DFT results

| compound | space group | system | theory | ΔV/V0 [%] |
|---|---|---|---|---|
| 2H-ZnS | - | at 7.5 GPa | PBEsol | -7.690 |
| wurtzite CdS | P63mc | at 3 GPa | PBEsol | -4.300 |
| GaBP2 | P-4m2 | at 4.5 GPa | PBEsol | -3.504 |
| hcp Sc | - | at 2 GPa | PBEsol | -3.248 |
| tetragonal TiH2 | - | at 7.5 GPa | PBEsol | -4.506 |
| OsO2 | P42/mnm | at 10 GPa | PBEsol | -3.040 |
| wurtzite CdTe | P63mc | at 4.5 GPa | r2SCAN | -8.634 |
| Os | P63/mmc | at 3 GPa | PBEsol | -0.680 |